Calculated properties

Zn$_{4}$Cd$_{3}$S$_{4}$Se$_{3}$ (space group R3m), neutral O interstitial, 42-atom cell, from the pure elements by r2SCAN meta-GGA => ΔE$_{f}$ 0.3 eV
SnSi7 (space group I-42m), Sb substituting for Sn, 1 in 4 by r2SCAN meta-GGA => energy of substitution 0.5 eV
InGa2N2As (space group Imm2), (100) surface, 3.4 Å film by DFT (PBEsol) => surface energy σ 0.5 J m⁻²
In$_{3}$AuSr$_{3}$Ge$_{2}$ (space group P31m), neutral vacancy on the Ge sublattice, 27-atom cell by DFT-LDA => electronic density of states near the Fermi level (within about 0.4 eV) 0.303 states/eV per atom
Al$_{6}$InScN$_{8}$ (space group P3m1), neutral Sc-on-In antisite defect, 64-atom cell by r2SCAN0 => calculated largest spacing between adjacent energy levels near the Fermi level 4.283 eV, calculated ε(lowest unoccupied) − ε(highest occupied) 4.283 eV
GaAuS$_{2}$ (space group Cc), substitutional Al impurity at the Ga site, 1 in 8 by B3LYP => calculated largest spacing between adjacent energy levels near the Fermi level 2.759 eV, calculated ε(lowest unoccupied) − ε(highest occupied) 2.759 eV
PaCl$_{4}$ (space group I4$_{1}$/amd), (110)-oriented surface, 8.8 Å film by HSE06 hybrid DFT => net magnetization 0.2 Bohr magnetons per atom
GaZn$_{2}$Y$_{3}$ (space group P4/mmm) by DFT (PBEsol) (remark: without LO-TO splitting) => top zone-centre optical mode 158 1/cm
Ga$_{2}$In$_{2}$PAs$_{3}$ (space group C2), substitutional C impurity at the P site, 1 in 4 by DFT (PBEsol) => calculated ε(lowest unoccupied) − ε(highest occupied) 0.000 eV
Nb3W (space group R-3m), (0001) surface, 3.7 Å film by DFT (PBEsol) => electronic density of states near the Fermi level (within about 0.2 eV) 1.179 states/eV per atom
In$_{3}$CuPd$_{12}$ (space group P4/mmm), substitutional Cd impurity at the In site (site 1 of 2), 1 in 6 by DFT (PBEsol) => energy of substitution 0.8 eV
Mg2TiAu3 (space group P4/mmm), (101) surface, 12.0 Å film by MS-PBEl => net magnetization 0.2 Bohr magnetons per atom
GaInHf$_{4}$C$_{2}$ (space group C2/m) by PET-OMat-S (machine-learned potential) => polycrystalline shear wave velocity 2.846 km s⁻¹, Θ$_{D}$ (elastic) 363.7 K
Al$_{3}$PtCo$_{2}$ (space group P4/mmm), (101)-oriented surface, 10.7 Å film by mBEEF (remark: doubtful: it includes the strain energy of another functional's geometry) => surface energy σ 2.5 J m⁻²
GaAl (space group R$\bar{3}$m), neutral vacancy on the Al sublattice, under -1.5% of biaxial strain in the (0001) plane ({111} on the underlying cubic axes), 32-atom cell by DFT (PBEsol) (remark: doubtful) => electronic density of states near the Fermi level (within about 0.4 eV) 0.356 states/eV per atom
Ir$_{2}$Ru$_{2}$La$_{2}$AsP$_{3}$ (space group C2) by HISS => V/N 18 Å3/atom